r²SCAN+rVV10 run on Y2Te3 (No. 70) finished: average on-site force constant of Y = 102 N/m, average on-site force constant of Te = 86 N/m
r²SCAN+U run on LiNi(SO4)F (P-1) finished: average on-site force constant of Li = 61 N/m, average on-site force constant of Ni = 214 N/m, average on-site force constant of S = 1237 N/m, average on-site force constant of O = 370 N/m, average on-site force constant of F = 141 N/m
r²SCAN+rVV10 run on InLaTe2 (No. 38) finished: average on-site force constant of La = 95 N/m, average on-site force constant of In = 65 N/m, average on-site force constant of Te = 78 N/m
r²SCAN run on TcK2F6 (No. 164) finished: average on-site force constant of K = 32 N/m, average on-site force constant of Tc = 678 N/m, average on-site force constant of F = 130 N/m
r²SCAN run on Al17Mg2 (No. 166) finished: average on-site force constant of Mg = 27 N/m, average on-site force constant of Al = 88 N/m
r²SCAN+rVV10 run on InAsS (P21/m) finished: average on-site force constant of In = 97 N/m, average on-site force constant of As = 120 N/m, average on-site force constant of S = 93 N/m
r²SCAN run on monoclinic Sn5Cu6 finished: average on-site force constant of Cu = 80 N/m, average on-site force constant of Sn = 95 N/m
r²SCAN+U run on LaTiP2O8 (No. 5) finished: average on-site force constant of La = 162 N/m, average on-site force constant of Ti = 304 N/m, average on-site force constant of P = 1008 N/m, average on-site force constant of O = 339 N/m
r²SCAN+U run on CrAsO4 (Imma) finished: average on-site force constant of Cr = 365 N/m, average on-site force constant of As = 757 N/m, average on-site force constant of O = 289 N/m
r²SCAN run on Zr9Mo4Fe (P63/mmc) finished: average on-site force constant of Zr = 118 N/m, average on-site force constant of Mo = 161 N/m, average on-site force constant of Fe = 98 N/m
r²SCAN+rVV10 run on AmOI (No. 129) finished: average on-site force constant of Am = 165 N/m, average on-site force constant of O = 124 N/m, average on-site force constant of I = 50 N/m
r²SCAN run on ZrCuTlS3 (No. 63) finished: average on-site force constant of Tl = 21 N/m, average on-site force constant of Cu = 79 N/m, average on-site force constant of Zr = 142 N/m, average on-site force constant of S = 119 N/m
r²SCAN+rVV10 run on BeCs2Se2 (No. 65) finished: average on-site force constant of Cs = 24 N/m, average on-site force constant of Be = 176 N/m, average on-site force constant of Se = 101 N/m
r²SCAN run on Ga5La3SiO14 (No. 143) finished: average on-site force constant of La = 183 N/m, average on-site force constant of Ga = 339 N/m, average on-site force constant of Si = 731 N/m, average on-site force constant of O = 236 N/m
r²SCAN run on Hg2CuBSe4 (No. 82) finished: average on-site force constant of Cu = 63 N/m, average on-site force constant of Hg = 62 N/m, average on-site force constant of B = 167 N/m, average on-site force constant of Se = 144 N/m
r²SCAN+rVV10 run on Ba2SiTe4 (No. 11) finished: average on-site force constant of Ba = 48 N/m, average on-site force constant of Si = 188 N/m, average on-site force constant of Te = 83 N/m
r²SCAN+rVV10 run on ordered Hg0.5Cd0.5Te (No. 62) finished: average on-site force constant of Hg = 69 N/m, average on-site force constant of Cd = 74 N/m, average on-site force constant of Te = 94 N/m
r²SCAN run on L21 GaVNi2 finished: average on-site force constant of Ni = 74 N/m, average on-site force constant of V = 153 N/m, average on-site force constant of Ga = 157 N/m
r²SCAN run on L12 Ru3Nb (No. 221) finished: average on-site force constant of Nb = 133 N/m, average on-site force constant of Ru = 151 N/m
r²SCAN run on HfIn2MgO6 (No. 146) finished: average on-site force constant of Mg = 145 N/m, average on-site force constant of In = 263 N/m, average on-site force constant of Hf = 373 N/m, average on-site force constant of O = 196 N/m
r²SCAN run on ThSO6H2 (No. 62) finished: average on-site force constant of Th = 320 N/m, average on-site force constant of H = 274 N/m, average on-site force constant of S = 1239 N/m, average on-site force constant of O = 363 N/m
r²SCAN+U run on Cu3NiO6H6Cl2 (No. 166) finished: average on-site force constant of Cu = 204 N/m, average on-site force constant of Ni = 211 N/m, average on-site force constant of O = 399 N/m, average on-site force constant of H = 253 N/m, average on-site force constant of Cl = 55 N/m
r²SCAN+U run on WPO4F (No. 15) finished: average on-site force constant of W = 535 N/m, average on-site force constant of P = 1002 N/m, average on-site force constant of O = 366 N/m, average on-site force constant of F = 148 N/m
r²SCAN run on ZnMnLa2As2O2 (No. 115) finished: average on-site force constant of La = 173 N/m, average on-site force constant of Mn = 104 N/m, average on-site force constant of Zn = 80 N/m, average on-site force constant of As = 114 N/m, average on-site force constant of O = 133 N/m
r²SCAN run on KCdZn2B2O6F (No. 163) finished: average on-site force constant of K = 31 N/m, average on-site force constant of Cd = 147 N/m, average on-site force constant of Zn = 202 N/m, average on-site force constant of B = 618 N/m, average on-site force constant of O = 330 N/m, average on-site force constant of F = 82 N/m
r²SCAN run on PbTaF7 (P21/m) finished: average on-site force constant of Pb = 76 N/m, average on-site force constant of Ta = 708 N/m, average on-site force constant of F = 140 N/m
r²SCAN+rVV10 run on SmNaTe2 (No. 166) finished: average on-site force constant of Na = 24 N/m, average on-site force constant of Sm = 96 N/m, average on-site force constant of Te = 76 N/m
r²SCAN run on ordered Ga0.75Al0.25N (No. 215) finished: average on-site force constant of Ga = 305 N/m, average on-site force constant of Al = 344 N/m, average on-site force constant of N = 319 N/m
r²SCAN run on BaLa2O4 (Pnma) finished: average on-site force constant of Ba = 92 N/m, average on-site force constant of La = 192 N/m, average on-site force constant of O = 95 N/m
r²SCAN run on ordered Mg0.5Hg0.5S (No. 8) finished: average on-site force constant of Mg = 109 N/m, average on-site force constant of Hg = 69 N/m, average on-site force constant of S = 119 N/m
r²SCAN run on Pd2CaP2 (No. 139) finished: average on-site force constant of Ca = 73 N/m, average on-site force constant of Pd = 69 N/m, average on-site force constant of P = 148 N/m
r²SCAN run on PrRh2Ge2 (I4/mmm) finished: average on-site force constant of Pr = 94 N/m, average on-site force constant of Rh = 183 N/m, average on-site force constant of Ge = 164 N/m